{"formula": "c-boron phosphide", "case": "Pd atom occupying a B lattice site", "xc": "HSE06", "nearest-neighbor Pd-P distance (charge state +1) [Å]": 2.17, "displacement of Pd from the lattice site in charge state +1 [Å]": 0.31, "nearest-neighbor Pd-P distance (charge state -1) [Å]": 2.17, "displacement of Pd from the lattice site in charge state -1 [Å]": 0.16}
{"formula": "InAlP2", "sg": "P-4m2", "case": "Pd on Al's site", "xc": "HSE06", "nearest-neighbor Pd-P distance (charge state -2) [Å]": 2.39, "displacement of Pd from the lattice site in charge state -2 [Å]": 0.01}